First-principles data

| formula | space group | system | functional | remark | isotropic ²⁹Si hyperfine coupling a [MHz] | axial ²⁹Si hyperfine coupling b (A∥ = a + 2b) [MHz] |
|---|---|---|---|---|---|---|
| 4H-SiC | P63mc | P on the Si site complexed with vanadium on the Si site, 4H polytype, charge +1, spin 1/2, on the quasi-cubic site of Si and the quasi-cubic site of Si, about C1 symmetry, nucleus: Si with 4 C at 1.88 to 1.90 Å, 3.13 Å from the atom with the most spin, mean of 2 alike | r2SCAN on HSE06 geometries | the isotropic part lacks core polarization | -25.3 | -1.27 |
| Si | - | C_{Si}-In_{Si} complex, charge 0, spin 1/2, about Cs symmetry, nucleus: Si with 4 Si at 2.34 to 2.36 Å, 3.77 Å from the atom with the most spin, mean of 2 alike | HSE06 hybrid DFT | the cell is far too small for this state; the isotropic part lacks core polarization | -2.44 | -2.48 |